DFT results

- product complex for Si(OCH3)3(CH2CH2CH3) + HOSiH2OSiH2OH → Si(OCH3)2(CH2CH2CH3)(OSiH2OSiH2OH) + CH3OH in the gas phase, singlet; path: proton relay through the neighboring OH; second reactant: a molecular model of a pair of neighbouring silanols; surface modeled: silica: PBE0-D3(BJ)//ωB97X-D3(BJ) (remark: not checked against measurements) relative enthalpy at 298 K (vs. separated reactants) -84.6 kJ mol⁻¹
- an intermediate of the gas-phase ligand exchange Ir(acac)(CO)2 + SiH2I2 → IrI(CO)2 + SiH2IOC(CH3)(CHC(CH3)(O)), singlet, with both the old and the new bonds; acac: acetylacetonate: PW6B95-D3(BJ)//ωB97X-D3(BJ) (remark: not checked against measurements) relative enthalpy at 298 K (vs. separated reactants) 58.6 kJ mol⁻¹
- reactant complex of the gas-phase reaction Al(CH3CH(CH3)O)(CH3)2 + Si(OCH3)(OSiH3)3 → Al(OSi(OSiH3)3)(CH3)2 + CH3CH(CH3)OCH3, singlet; second reactant: a molecular model of a methoxy group; surface modeled: silica: ωB97M-V//ωB97X-D3(BJ) (remark: not checked against measurements) relative enthalpy at 298 K (vs. separated reactants) -104.4 kJ mol⁻¹
- reactant complex of the gas-phase reaction Al(CH3CH(CH3)O)(CH3)2 + Si(CH3)(OSiH3)3 → Al(CH3)3 + Si(OSiH3)3(OCH(CH3)2), singlet; second reactant: a molecular model of a methyl; surface modeled: a low-k organosilicate: PBE0-D3(BJ)//ωB97X-D3(BJ) (remark: not checked against measurements) relative enthalpy at 298 K (vs. separated reactants) -90.7 kJ mol⁻¹
- reaction intermediate of RhCl(PF3)2 + AlI3 → RhI(PF3)2 + AlClI2 (ligand exchange, gas phase), singlet, both breaking and forming bonds present: r2SCAN-D4//ωB97X-D3(BJ) (remark: not checked against measurements) relative enthalpy at 298 K (vs. separated reactants) -187.8 kJ mol⁻¹
- reactant complex of the gas-phase ligand exchange Cu(dmap)2 + BH3 → CuH(dmap) + BH2OCH(CH2N(CH3)2)(CH3), doublet; dmap: 1-dimethylamino-2-propoxide: r2SCAN-D4//ωB97X-D3(BJ) (remark: not checked against measurements) relative enthalpy at 298 K (vs. separated reactants) -152.2 kJ mol⁻¹
- product complex for RuO4 + Si(OSiH3)3 → RuO3 + Si(O)(OSiH3)3 in the gas phase, doublet; second reactant: a molecular model of an E′ centre, which is a threefold Si with an unpaired electron; surface modeled: silica: ωB97M-V//ωB97X-D3(BJ) (remark: not checked against measurements) relative enthalpy at 298 K (vs. separated reactants) -428.3 kJ mol⁻¹
- intermediate of the gas-phase protolysis Pt(MeCp)(CH3)3 + HI → Pt(MeCp)(CH3)2I + CH4, singlet spin state, no reacting bonds other than Pt–C (old) and H–C (new): r2SCAN-D4//ωB97X-D3(BJ) (remark: not checked against measurements) relative enthalpy at 298 K (vs. separated reactants) 67.8 kJ mol⁻¹
- reaction intermediate of HfF4 + SiH2Cl2 → HfHF3 + SiHCl2F (ligand exchange, gas phase), singlet, both breaking and forming bonds present: PBE0-D3(BJ)//ωB97X-D3(BJ) (remark: not checked against measurements) relative enthalpy at 298 K (vs. separated reactants) 64.3 kJ mol⁻¹
- gas-phase MoO2I2 + AlH(CH3)2 ligand-exchange product complex before dissociation into MoH(O)2I and Al(CH3)2I, singlet state: PBE0-D3(BJ)//ωB97X-D3(BJ) (remark: not checked against measurements) relative enthalpy at 298 K (vs. separated reactants) -167.1 kJ mol⁻¹
- gas-phase TaBr5···Al(C2H5)3 adduct formed prior to ligand exchange to Ta(C2H5)Br4 and Al(C2H5)2Br, singlet state: PBE0-D3(BJ)//ωB97X-D3(BJ) (remark: not checked against measurements) relative enthalpy at 298 K (vs. separated reactants) -46.9 kJ mol⁻¹
- an intermediate of the gas-phase ligand exchange Nb((CH3)3CN)(N(CH3)2)3 + SiH2Cl2 → Nb((CH3)3CN)(N(CH3)2)2Cl + SiH2ClN(CH3)2, singlet, with both the old and the new bonds, off the path: PBE0-D3(BJ)//ωB97X-D3(BJ) (remark: not checked against measurements) relative enthalpy at 298 K (vs. separated reactants) -43.6 kJ mol⁻¹
- reactant complex of the gas-phase ligand exchange MoO2Cl2 + SiH3N(CH3)2 → MoO2(N(CH3)2)Cl + SiH3Cl, singlet state: PW6B95-D3(BJ)//ωB97X-D3(BJ) (remark: not checked against measurements) relative enthalpy at 298 K (vs. separated reactants) -59.6 kJ mol⁻¹
- the reactant complex of the gas-phase reaction MoH2Cp2 + Si(OSiH3)3 → MoHCp2 + SiH(OSiH3)3, doublet; second reactant: a molecular model of an E′ centre, which is a threefold Si with an unpaired electron; surface modeled: silica: PBE0-D3(BJ)//ωB97X-D3(BJ) (remark: not checked against measurements) relative enthalpy at 298 K (vs. separated reactants) -156.1 kJ mol⁻¹
- reactant complex of the gas-phase abstraction Co(tmeda)Cl2 + SiH3 → Co(tmeda)Cl + SiH3Cl, triplet; tmeda: tetramethylethylenediamine: PBE0-D3(BJ)//ωB97X-D3(BJ) (remark: not checked against measurements; spin-contaminated) relative enthalpy at 298 K (vs. separated reactants) -88.1 kJ mol⁻¹
- reactant complex for gas-phase abstraction from ZnCl2 by SiH3 to give ZnCl and SiH3Cl, total electron spin 1/2: PBE0-D3(BJ)//ωB97X-D3(BJ) (remark: not checked against measurements) relative enthalpy at 298 K (vs. separated reactants) -35.9 kJ mol⁻¹
- the product complex of the gas-phase reaction Al(CH3CH(CH3)O)(CH3)2 + SiCl(OSiH3)3 → Al(CH3)2Cl + Si(OSiH3)3(OCH(CH3)2), singlet; second reactant: a molecular model of a chloride; surface modeled: silica: ωB97M-V//ωB97X-D3(BJ) (remark: not checked against measurements) relative enthalpy at 298 K (vs. separated reactants) -152.7 kJ mol⁻¹
- reactant complex of the gas-phase oxidative addition Ru(cymene) + SiH2Cl2 → RuH(SiHCl2)(cymene), triplet; cymene: p-cymene: PW6B95-D3(BJ)//ωB97X-D3(BJ) (ωB97X-V for some structures) (remark: not checked against measurements) relative enthalpy at 298 K (vs. separated reactants) -22.1 kJ mol⁻¹
- reaction intermediate of Rh(CH2CHCH2)(CO)2 + SiH2Cl2 → RhCl(CO)2 + SiH2ClCH2CHCH2 (ligand exchange, gas phase), singlet, Rh–C not yet broken, Rh–Cl already formed, no other reacting bond present: PW6B95-D3(BJ)//ωB97X-D3(BJ) (remark: not checked against measurements) relative enthalpy at 298 K (vs. separated reactants) 24.8 kJ mol⁻¹
- intermediate of the gas-phase ligand exchange Ir(MeCp)(chd) + AlCl3 → Ir(chd)Cl + Al(MeCp)Cl2, singlet, with both the old and the new bonds; chd: 1,3-cyclohexadiene: PW6B95-D3(BJ)//ωB97X-D3(BJ) (remark: not checked against measurements) relative enthalpy at 298 K (vs. separated reactants) -12.7 kJ mol⁻¹
- the reactant complex of the gas-phase ligand exchange MoF6 + AlCl3 → MoClF5 + AlCl2F, singlet: r2SCAN-D4//ωB97X-D3(BJ) (remark: not checked against measurements) relative enthalpy at 298 K (vs. separated reactants) -45.1 kJ mol⁻¹
- prereaction complex for the insertion WCl5(g) + SiF2(g) → W(SiClF2)Cl4(g), total electron spin 1/2: r2SCAN-D4//ωB97X-D3(BJ) (remark: not checked against measurements; strong spin-orbit coupling is left out) relative enthalpy at 298 K (vs. separated reactants) -39.7 kJ mol⁻¹
- pre-reaction complex of the gas-phase oxidative addition RhCl(PF3)2 + HCl → RhHCl2(PF3)2, singlet state: ωB97M-V//ωB97X-D3(BJ) (remark: not checked against measurements) relative enthalpy at 298 K (vs. separated reactants) -75.5 kJ mol⁻¹
- gas-phase NbF5···AlH(CH3)2 adduct formed prior to ligand exchange to NbHF4 and Al(CH3)2F, singlet state: r2SCAN-D4//ωB97X-D3(BJ) (remark: not checked against measurements) relative enthalpy at 298 K (vs. separated reactants) -100.8 kJ mol⁻¹
- product complex of the gas-phase reaction Al(CH3CH(CH3)O)(CH3)2 + Si(OH)(OSiH3)3 → Al(CH3CH(CH3)O)(CH3)(OH) + Si(CH3)(OSiH3)3, singlet; second reactant: a molecular model of a lone silanol; surface modeled: silica: PBE0-D3(BJ)//ωB97X-D3(BJ) (remark: not checked against measurements) relative enthalpy at 298 K (vs. separated reactants) -137.9 kJ mol⁻¹
- an intermediate of the gas-phase silylation RhCp(CO)2 + SiH4 → Rh(SiH3)(CO)2 + CpH, singlet, whose only reacting bonds are the old Rh-C and the new Rh-Si: PBE0-D3(BJ)//ωB97X-D3(BJ) (remark: not checked against measurements) relative enthalpy at 298 K (vs. separated reactants) 62.3 kJ mol⁻¹
- product complex of the gas-phase silylation TiCpCl3 + SiH4 → Ti(SiH3)Cl3 + CpH, singlet state: ωB97M-V//ωB97X-D3(BJ) (remark: not checked against measurements) relative enthalpy at 298 K (vs. separated reactants) 148.5 kJ mol⁻¹
- gas-phase MoOCl3···AlH3 adduct formed prior to ligand exchange to MoH(O)Cl2 and AlH2Cl, total electron spin 1/2: PBE0-D3(BJ)//ωB97X-D3(BJ) (remark: not checked against measurements) relative enthalpy at 298 K (vs. separated reactants) -126.8 kJ mol⁻¹
- gas-phase MoF5···SiH2Cl2 adduct formed prior to ligand exchange to MoClF4 and SiH2ClF, total electron spin 1/2: r2SCAN-D4//ωB97X-D3(BJ) (remark: not checked against measurements) relative enthalpy at 298 K (vs. separated reactants) -32.0 kJ mol⁻¹
- reactant complex of the gas-phase abstraction Co(tmeda)Cl2 + H → Co(tmeda)Cl + HCl, triplet; tmeda: tetramethylethylenediamine: PW6B95-D3(BJ)//ωB97X-D3(BJ) (remark: not checked against measurements) relative enthalpy at 298 K (vs. separated reactants) -87.2 kJ mol⁻¹
- the product complex of the gas-phase silylation Cu(Me-amd) + SiH4 → Cu(SiH3) + HMe-amd, singlet; HMe-amd: N,N'-dimethylacetamidine, Me-amd: N,N'-dimethylacetamidinate: r2SCAN-D4//ωB97X-D3(BJ) (remark: not checked against measurements) relative enthalpy at 298 K (vs. separated reactants) -177.8 kJ mol⁻¹
- reactant complex of the gas-phase reaction HfCp2Cl2 + Si(O)(OSiH3)2 → Hf(OSi(OSiH3)2(cyclo[CHCHCHCHCH]))CpCl2, singlet; second reactant: a molecular model of a silanone, which is an Si=O; surface modeled: silica: ωB97M-V//ωB97X-D3(BJ) (remark: not checked against measurements) relative enthalpy at 298 K (vs. separated reactants) -81.0 kJ mol⁻¹